Computed values

According to TASK, a onefold-coordinated O atom bonded to a single Hf near the interface of amorphous HfO2 on monolayer WSe2 (distance from interface 1 into the amorphous HfO2: 1.3 Å) (remark: one site in one model; shallow levels aren't counted) has a stable charge across the gap of monolayer WSe2 of -1 e.

According to HSE06+D3(BJ), a onefold-coordinated O atom bonded to a single Al near the interface of amorphous Al2O3 on monolayer WSe2 (distance from interface 2 into the amorphous Al2O3: 1.0 Å) (remark: one site in one model; shallow levels aren't counted; a nearby site is lower; a lower state of another sort isn't counted; the defect moves or rebonds away from this site) has a stable charge across the gap of monolayer WSe2 of -1 e.